First-principles data

According to MACE-MPA-0 (machine-learned potential), InAl$_3$Sb$_2$As$_2$ (Amm2) has a G$_H$ of 25.13 GPa, a Young's modulus (Voigt–Reuss–Hill average) of 65.22 GPa, a ν (Hill average) of 0.298, an estimated Vickers hardness (empirical correlation) of 3.794 GPa, a longitudinal wave velocity of the polycrystalline aggregate of 4.459 km/s and a v$_t$ (polycrystal) of 2.392 km/s.

At the PBEsol level, ordered In$_{0.5}$Ga$_{0.5}$N (P-4m2) ([001] axis strained uniaxially by +3%) shows a cell length a of 3.300 angstrom, a lattice parameter c of 4.927 angstrom, a D$_{calc}$ of 6.578 g/cm3, an average nearest-neighbor distance of 2.019 angstrom, a shortest Ga–neighbor distance in the first coordination shell of 1.976 angstrom and a distance from Ga to its farthest first-shell neighbor of 1.976 angstrom.

According to HSE06, BiTiO$_3$ (R-3c) has a computed E$_{gap}$ of 0.00 eV.

At the Tersoff (force field) level, SiGe (P-6m2) shows a G$_H$ of 55.39 GPa, a Young's modulus (Voigt–Reuss–Hill average) of 136.8 GPa, an elastic modulus C$_{11}$ of 165.0 GPa, an elastic modulus C$_{12}$ of 54.12 GPa, an elastic modulus C$_{13}$ of 40.73 GPa and an elastic modulus C$_{33}$ of 174.7 GPa.

According to PBEsol, YInGa2O6 (P-3m1) (+3% biaxial strain in the (0001) plane, other dimensions held) has a computed E$_{gap}$ of 1.51 eV.

According to PBE, RbScFeN2 (P-4m2) (remark: not the ground state) has a magnetization M of 0.44 μB per atom.

At the PBEsol level, Al$_3$GaSb$_2$As$_2$ (Cmm2) (biaxially strained by +3.6% in the (001) plane, cell otherwise fixed) shows a ΔE vs. the undeformed cell of 26.26 meV atom⁻¹ and a half-trace of the in-plane stress tensor (compression negative) of 4.222 GPa.

At the PW91 level, Cd$_3$MgSn$_2$O$_8$ (Pm) (ε$_{biax}$ = -1% in the (100) plane) shows an electron effective mass of 0.18 m₀.

According to MACE-MPA-0 (machine-learned potential), La3AgSnS7 (P63) has a V/N of 24.1 A^3/atom.

According to PBE, Ca$_2$Ni$_3$Si$_2$ (Pmma) has a magnetization M of 0.00 μB per atom.

According to GFN1-xTB (tight binding), GeSi$_3$C$_3$Sn (P3m1) (biaxially strained by +2% in the (0001) plane, cell otherwise fixed) has an average DOS within approximately ±0.4 eV of the Fermi level of 0.120 states/eV per atom, a ΔE vs. the undeformed cell of 13.24 meV atom⁻¹ and a half-trace of the in-plane stress tensor (compression negative) of 7.174 GPa.

According to PBE, SrTi$_2$ZrO$_6$ (P4/mmm) (pressurized to 8 GPa) has an average DOS within approximately ±0.2 eV of the Fermi level of 0.458 states/eV per atom.

According to PBE, Ge$_2$Si$_3$C$_3$Sn$_2$ (R3m) (ε$_{biax}$ = +0.8% in the (0001) plane) has a V/N of 17.4 A^3/atom.

According to r²SCAN, NiCu$_3$ (I4/mmm) (remark: doubtful: it includes the strain energy of another functional's geometry) has a ΔH$_f$ of 0.04 eV/atom.

At the PBE level, TaNbMo2Co12 (P-6m2) (+1% biaxial strain in the (0001) plane) shows a cell length a of 5.183 angstrom, a lattice parameter c of 8.183 angstrom, a D$_{calc}$ of 10.23 g/cm3, an average nearest-neighbor distance of 2.500 angstrom, a shortest Ta–neighbor distance in the first coordination shell of 2.584 angstrom and a distance from Ta to its farthest first-shell neighbor of 2.592 angstrom.

According to PBE, PtPdSi (F-43m) has an average DOS within approximately ±0.2 eV of the Fermi level of 0.477 states/eV per atom and a mean carrier speed at the Fermi energy of 6.266 10⁵ m/s.